First-principles data

We ran PBEsol on NbLiO3 (space group R-3) (cell parameters taken from LiAsO3) and found that its mean nearest-neighbour (NN) spacing is 1.871 Å and its average of the 6 shortest interatomic distances from the Nb site is 1.977 Å. When CrSi (space group P213) (ε = +1.5% along [111], all other strain components zero) is calculated with PBEsol, the mean nearest-neighbour (NN) spacing is 2.296 Å, the smallest first-neighbour distance of silicon is 2.291 Å and the longest Si–neighbour distance in the first coordination sphere is 2.848 Å. We ran LDA on a 2D form of SnZrS4 and found that its mean nearest-neighbour (NN) spacing is 2.526 Å, its height difference Δz between the highest and lowest atoms is 2.916 Å, its a is 3.594 Å, its cell length b is 6.319 Å and its average of the 6 shortest interatomic distances from the Zr site is 2.544 Å. We ran PBEsol on Al2Zr5C3 (space group R-3m) (cell parameters taken from Ti5Al2C3) and found that its mean nearest-neighbour (NN) spacing is 2.272 Å and its average distance from the Zr site to its first coordination shell is 2.172 Å. We ran PBE on Cu and found that its mean nearest-neighbour (NN) spacing is 2.563 Å, its a is 3.625 Å and its average of the 12 shortest interatomic distances from the Cu site is 2.563 Å. Measurements on it find a = 3.61 Å (cubic). We ran PBEsol on AlIn2N2As (space group Pm) (cell parameters taken from In2AlN2P) and found that its mean nearest-neighbour (NN) spacing is 2.105 Å and its average of the 4 shortest interatomic distances from the As site is 2.467 Å. When a 2D form of GeSb2SeTe3 (in-plane uniaxial ε = +3.6%, ⊥ shortest lattice translation) is calculated with PBEsol, the mean nearest-neighbour (NN) spacing is 2.895 Å, the height difference Δz between the highest and lowest atoms is 10.71 Å, the smallest first-neighbour distance of selenium is 2.628 Å, the longest Se–neighbour distance in the first coordination sphere is 2.731 Å and the in-plane transverse strain is -0.920 %. We ran LDA on NbTa3O10 (space group Pm) (+3.6% biaxial (001) strain at constant perpendicular cell length) and found that its mean nearest-neighbour (NN) spacing is 1.849 Å, its smallest first-neighbour distance of tantalum is 1.800 Å and its longest Ta–neighbour distance in the first coordination sphere is 2.018 Å. When ZrGeSi4N8 (space group Pm) (ε = +3% along [001], all other strain components zero) is calculated with PBE, the mean nearest-neighbour (NN) spacing is 1.790 Å, the smallest first-neighbour distance of germanium is 1.896 Å and the longest Ge–neighbour distance in the first coordination sphere is 1.937 Å. When ZnCd2Cl6 (space group C2/m) (cell parameters taken from Mg2ZnCl6) is calculated with PBE+D3(BJ), the mean nearest-neighbour (NN) spacing is 2.488 Å and the average of the 6 shortest interatomic distances from the Cd site is 2.604 Å. We ran PBEsol on CdI2-type VTe2 (cell parameters taken from PtTe2) and found that its mean nearest-neighbour (NN) spacing is 2.698 Å and its average of the 6 shortest interatomic distances from the V site is 2.698 Å. When HfMoSe4 (space group P2/m) (on the lattice of HfVSe4) is calculated with PBE+D3(BJ), the mean nearest-neighbour (NN) spacing is 2.589 Å and the average of the 6 shortest interatomic distances from the Mo site is 2.578 Å. When Al3PAs2 (space group Imm2) (+2% uniaxial strain along [010], other dimensions held) is calculated with PBEsol, the mean nearest-neighbour (NN) spacing is 2.416 Å, the smallest first-neighbour distance of aluminum is 2.394 Å and the longest Al–neighbour distance in the first coordination sphere is 2.481 Å. When rutile FeF2 (space group P42/mnm) (on the lattice of MnF2) is calculated with r2SCAN, the mean nearest-neighbour (NN) spacing is 2.035 Å and the average of the 6 shortest interatomic distances from the Fe site is 2.122 Å. When CsKCdSe2 (space group P-4m2) (on the lattice of CsKMgSe2) is calculated with PBEsol, the mean nearest-neighbour (NN) spacing is 2.976 Å and the average of the 4 shortest interatomic distances from the Cd site is 2.766 Å. When MoSi3C4 (space group P3m1) (shear strain of +2.25% between the [11-20] and [1-100] directions) is calculated with r2SCAN, the mean nearest-neighbour (NN) spacing is 1.897 Å, the smallest first-neighbour distance of carbon is 1.877 Å and the longest C–neighbour distance in the first coordination sphere is 2.122 Å. When a 2D form of BiSbTe3 (biaxial in-plane strain ε = -1%) is calculated with PBEsol, the mean nearest-neighbour (NN) spacing is 3.005 Å, the height difference Δz between the highest and lowest atoms is 7.515 Å, the smallest first-neighbour distance of bismuth is 3.047 Å and the longest Bi–neighbour distance in the first coordination sphere is 3.193 Å. When AlInN2 (space group P3m1) (cell parameters taken from InGaN2) is calculated with PBEsol, the mean nearest-neighbour (NN) spacing is 1.976 Å and the average of the 4 shortest interatomic distances from the Al site is 1.982 Å. When TaAlSr2O6 (space group P4/mmm) (ε = +1% along [100], all other strain components zero) is calculated with PBEsol, the mean nearest-neighbour (NN) spacing is 2.082 Å, the smallest first-neighbour distance of strontium is 2.582 Å and the longest Sr–neighbour distance in the first coordination sphere is 2.971 Å. We ran PBEsol on HgKNaTe2 (space group P-4m2) (cell parameters taken from NaAgHgTe2) and found that its mean nearest-neighbour (NN) spacing is 2.861 Å and its average of the 8 shortest interatomic distances from the K site is 3.172 Å. When Y5N3P2 (space group R-3m) (cell parameters taken from Sc5N3P2) is calculated with LDA, the mean nearest-neighbour (NN) spacing is 2.316 Å and the average distance from the Y site to its first coordination shell is 2.269 Å. When Bi3InS3Se3 (space group R3m) (+2% biaxial strain in the (001) plane, other dimensions held) is calculated with PBE+D3(BJ), the mean nearest-neighbour (NN) spacing is 2.809 Å, the smallest first-neighbour distance of bismuth is 2.753 Å and the longest Bi–neighbour distance in the first coordination sphere is 3.086 Å. When chalcopyrite CuInSe2 (space group I-42d) (+1.5% biaxial strain in the (001) plane, other dimensions held) is calculated with PBEsol, the mean nearest-neighbour (NN) spacing is 2.477 Å, the smallest first-neighbour distance of selenium is 2.422 Å and the longest Se–neighbour distance in the first coordination sphere is 2.642 Å. When MgGeZnO3 (space group P3m1) (cell parameters taken from MgCdZnO3) is calculated with PBEsol, the mean nearest-neighbour (NN) spacing is 2.012 Å and the average of the 4 shortest interatomic distances from the Ge site is 2.201 Å.